Task: estimate the r²SCANh result for Sc<sub>7</sub>Ga<sub>5</sub>Ge<sub>6</sub>O<sub>30</sub> (space group P1, triclinic) (remark: doubtful: it includes the strain energy of another functional's geometry).
Answer: mixing energy relative to Sc<sub>2</sub>GeO<sub>5</sub> and Ga<sub>2</sub>GeO<sub>5</sub> in the C2/c structure 25.27 meV per atom